First-principles data

## La<sub>2</sub>BaSe<sub>3</sub> [P-3m1], (10-10) slab, 7.5-Å-thick slab
DFT (PBEsol) results
surface formation energy: 1.20 J m⁻²

## Zn<sub>3</sub>MgO<sub>4</sub> [I4/mmm], (100) slab, 6.4-Å-thick slab
HISS results
remark: doubtful: it includes the strain energy of another functional's geometry
surface formation energy: 0.86 J m⁻²

## SrIr2As2 [I4/mmm], (100) surface, 4.0 Å film
TM results
remark: doubtful: it includes the strain energy of another functional's geometry
surface formation energy: 1.20 J m⁻²

## UBN [Cmcm], (100) slab, 7.1-Å-thick slab
DFT (r2SCAN) results
surface formation energy: 2.61 J m⁻²

## Al<sub>3</sub>Cu<sub>2</sub>NiZr<sub>3</sub> [P-62m], (10-10) slab, 22.5-Å-thick slab
DFT (PBEsol) results
surface formation energy: 2.21 J m⁻²

## ZnHg<sub>4</sub>Se<sub>2</sub>Te<sub>3</sub> [Imm2], (100) slab, 6.6-Å-thick slab
DFT (r2SCAN) results
surface formation energy: 0.20 J m⁻²

## Zn<sub>3</sub>CdS<sub>3</sub>Se [Cm], (010) slab, 9.8-Å-thick slab
MS-PBEl results
remark: doubtful: it includes the strain energy of another functional's geometry
surface formation energy: 0.28 J m⁻²

## AlIn<sub>2</sub>Zr<sub>3</sub> [P4/mmm], (110) slab, 8.7-Å-thick slab
hybrid DFT (HSE06) results
remark: doubtful: it includes the strain energy of another functional's geometry
surface formation energy: 1.48 J m⁻²

## In<sub>3</sub>CuSr [I4mm], (100) slab, 6.7-Å-thick slab
hybrid DFT (HSE06) results
remark: doubtful: it includes the strain energy of another functional's geometry
surface formation energy: 0.74 J m⁻²

## Au<sub>5</sub>MgSr [I-4m2], (100) slab, 3.6-Å-thick slab
DFT (PBEsol) results
surface formation energy: 1.13 J m⁻²

## SnNi [P6<sub>3</sub>/mmc], (10-10) slab, 13.6-Å-thick slab
DFT (r2SCAN) results
surface formation energy: 1.26 J m⁻²

## PtIrLa<sub>3</sub> [C2/m], (100) slab, 14.2-Å-thick slab
optB88-vdW results
remark: doubtful: it includes the strain energy of another functional's geometry
surface formation energy: 1.04 J m⁻²